We ran r2SCAN on Au8GaSi2 [C2/m] and found that its real dielectric function ε1(633 nm) is -21 and its optical dielectric constant (imaginary part, 633 nm) is 21.
We ran r2SCAN on orthorhombic Sr3Ga4 [Immm, #71] and found that its real dielectric function ε1(633 nm) is -1.3 and its optical dielectric constant (imaginary part, 633 nm) is 15.
We ran r2SCAN on tetragonal La2Pd3P4 [P-4m2, #115] and found that its real dielectric function ε1(633 nm) is 6.7 and its optical dielectric constant (imaginary part, 633 nm) is 11.
When MgIr4Zn8 [I4/mmm] is calculated with r2SCAN, the real dielectric function ε1(633 nm) is -4.6 and the optical dielectric constant (imaginary part, 633 nm) is 6.7.
When hexagonal CaLaNi8C2 [P6/mmm, #191] is calculated with r2SCAN, the real dielectric function ε1(633 nm) is 0.87 and the optical dielectric constant (imaginary part, 633 nm) is 23.
When tetragonal FeCo3 [I4/mmm, #139] is calculated with r2SCAN, the real dielectric function ε1(633 nm) is -7.7 and the optical dielectric constant (imaginary part, 633 nm) is 25.
We ran r2SCAN on orthorhombic La5ScZn6 [Immm, #71] and found that its real dielectric function ε1(633 nm) is -3.6 and its optical dielectric constant (imaginary part, 633 nm) is 22.
When tetragonal BaAu3Sn [P4/nmm, #129] is calculated with r2SCAN, the real dielectric function ε1(633 nm) is -4.8 and the optical dielectric constant (imaginary part, 633 nm) is 13.
We ran r2SCAN on rhombohedral LiFe6Ge4 [R-3m, #166] and found that its real dielectric function ε1(633 nm) is 3.1 and its optical dielectric constant (imaginary part, 633 nm) is 23.
When hexagonal Hf2Ge [P-62m, #189] is calculated with r2SCAN, the real dielectric function ε1(633 nm) is 3.9 and the optical dielectric constant (imaginary part, 633 nm) is 28.
We ran r2SCAN on La5NiZn2 [Pbam] and found that its real dielectric function ε1(633 nm) is -5.9 and its optical dielectric constant (imaginary part, 633 nm) is 21.
When rhombohedral Sr2Au17 [R-3m, #166] is calculated with r2SCAN, the real dielectric function ε1(633 nm) is -11 and the optical dielectric constant (imaginary part, 633 nm) is 9.3.